Computed values

A Ga atom (bonded to 4 O; 3.91 Å from the defect) at an O vacancy (charge +2; the missing O was bonded to 1 In and 2 Ga; nearest metals Ga at 2.5 Å, In at 2.7 Å, In at 3.4 Å, Ga at 3.6 Å and Ga at 3.7 Å) in amorphous In-Ga oxide (In:Ga = 1:5) was studied in r2SCAN meta-GGA (remark: not checked against measurements; a learned potential made the glass; includes a lasting rearrangement of the glass; without the cell's charged background, about 0.2 eV higher per unit of positive charge; with the core hole its sign may differ), where its initial-state gallium 1s core-electron binding energy minus its mean value in the film without defects equals -0.15 eV and its initial-state gallium 1s core-electron binding energy minus that of the same atom without the defect equals -0.24 eV.
Within r2SCAN meta-GGA, a Ga atom (neighbours O at 1.82, 1.84, 1.96, 2.07 and 2.26 Å; nearest metal Zn at 2.97 Å; 2.34 Å from the defect) at interstitial H (charge +1; as a hydroxyl; nearest metals Ga at 2.3 Å, Zn at 2.4 Å, Zn at 2.4 Å, Ga at 2.7 Å and Ga at 3.0 Å) in amorphous multicomponent oxide with In, Ga and Zn cations in a mole ratio of 1:4:1 (remark: not checked against measurements; a learned potential made the glass; without the cell's charged background, about 0.2 eV higher per unit of positive charge; with the core hole its sign may differ) is found to have an initial-state gallium 1s core-electron binding energy minus its mean value in the film without defects of 0.41 eV and an initial-state gallium 1s core-electron binding energy minus that of the same atom without the defect of 0.37 eV.
Within r2SCAN meta-GGA, a Ga atom (bonded to 4 O; 2.53 Å from the defect) at interstitial H (charge +1; as a hydroxyl; nearest metals Ga at 2.5 Å, Ga at 2.6 Å, Ga at 2.6 Å, Ga at 2.7 Å and Ga at 3.3 Å) in amorphous ternary oxide containing gallium and zinc in a mole ratio of 5 to 1 (remark: not checked against measurements; a learned potential made the glass; includes a lasting rearrangement of the glass; without the cell's charged background, about 0.2 eV higher per unit of positive charge; with the core hole its sign may differ) is found to have an initial-state gallium 1s core-electron binding energy minus its mean value in the film without defects of 0.26 eV and an initial-state gallium 1s core-electron binding energy minus that of the same atom without the defect of 0.45 eV.